First-principles data

Within r²SCAN, the 99Ru Mössbauer effect in Ru2TaMg [P4/mmm, tetragonal] is found to have a Ru Mössbauer isomer shift with respect to ruthenium metal of -0.19 mm/s, a Ru quadrupole coupling constant of -0.23 mm/s, a principal EFG component V_zz at the Ru site of -2.94 ×10²¹ V/m² and a η of the EFG at Ru of 0.00.

The 99Ru Mössbauer spectrum of WMn4Ru [F-43m] was studied in r²SCAN, where its Ru Mössbauer isomer shift with respect to ruthenium metal equals -0.13 mm/s, its Ru quadrupole coupling constant equals -0.11 mm/s, its principal EFG component V_zz at the Ru site equals -1.45 ×10²¹ V/m² and its η of the EFG at Ru equals 0.00.

Within r²SCAN, the 99Ru Mössbauer effect in ZrNiAl-type RuHfP is found to have a Ru Mössbauer isomer shift with respect to ruthenium metal of -0.40 mm/s, a Ru quadrupole coupling constant of -0.35 mm/s, a principal EFG component V_zz at the Ru site of -4.58 ×10²¹ V/m² and a η of the EFG at Ru of 0.60.

The 99Ru Mössbauer effect in RuZrSrO6 [P-31c, trigonal] was studied in r²SCAN, where its Ru Mössbauer isomer shift with respect to ruthenium metal equals 0.28 mm/s, its Ru quadrupole coupling constant equals -0.25 mm/s, its principal EFG component V_zz at the Ru site equals -3.22 ×10²¹ V/m² and its η of the EFG at Ru equals 0.00.

The 99Ru Mössbauer spectrum of Ru2Si [I4/mmm] was studied in r²SCAN, where its Ru Mössbauer isomer shift with respect to ruthenium metal equals -0.31 mm/s, its Ru quadrupole coupling constant equals 0.26 mm/s, its principal EFG component V_zz at the Ru site equals 3.32 ×10²¹ V/m² and its η of the EFG at Ru equals 0.00.

The 99Ru Mössbauer effect in Ru3MoY2 [R-3m, rhombohedral] was studied in r²SCAN, where its Ru Mössbauer isomer shift with respect to ruthenium metal equals 0.10 mm/s, its Ru quadrupole coupling constant equals 0.40 mm/s, its principal EFG component V_zz at the Ru site equals 5.18 ×10²¹ V/m² and its η of the EFG at Ru equals 0.16.

Within r²SCAN, the 99Ru Mössbauer effect in Ru2ScSb [Fm-3m, cubic] is found to have a Ru Mössbauer isomer shift with respect to ruthenium metal of -0.68 mm/s and a Ru quadrupole coupling constant of 0.00 mm/s.

The 99Ru Mössbauer effect in Ga4Ir3RuCa2 [P-4m2, tetragonal] was studied in r²SCAN, where its Ru Mössbauer isomer shift with respect to ruthenium metal equals -0.44 mm/s, its Ru quadrupole coupling constant equals 0.51 mm/s, its principal EFG component V_zz at the Ru site equals 6.52 ×10²¹ V/m² and its η of the EFG at Ru equals 0.00.

The 99Ru Mössbauer effect in Au2RuMg8 [Immm, orthorhombic] was studied in r²SCAN, where its Ru Mössbauer isomer shift with respect to ruthenium metal equals -0.47 mm/s, its Ru quadrupole coupling constant equals 0.41 mm/s, its principal EFG component V_zz at the Ru site equals 5.33 ×10²¹ V/m² and its η of the EFG at Ru equals 0.92.

Within r²SCAN, the 99Ru Mössbauer effect in RuCrV2 [P4/mmm, tetragonal] is found to have a Ru Mössbauer isomer shift with respect to ruthenium metal of 0.22 mm/s, a Ru quadrupole coupling constant of 0.32 mm/s, a principal EFG component V_zz at the Ru site of 4.15 ×10²¹ V/m² and a η of the EFG at Ru of 0.00.

The 99Ru Mössbauer effect in PdRuLa2C [P4/mmm, tetragonal] was studied in r²SCAN, where its Ru Mössbauer isomer shift with respect to ruthenium metal equals 0.10 mm/s, its Ru quadrupole coupling constant equals -2.56 mm/s, its principal EFG component V_zz at the Ru site equals -33.0 ×10²¹ V/m² and its η of the EFG at Ru equals 0.00.

The 99Ru Mössbauer effect in RuCa4N4 [P-1, triclinic] was studied in r²SCAN, where its Ru Mössbauer isomer shift with respect to ruthenium metal equals 0.12 mm/s, its Ru quadrupole coupling constant equals 1.69 mm/s, its principal EFG component V_zz at the Ru site equals 21.9 ×10²¹ V/m² and its η of the EFG at Ru equals 0.23.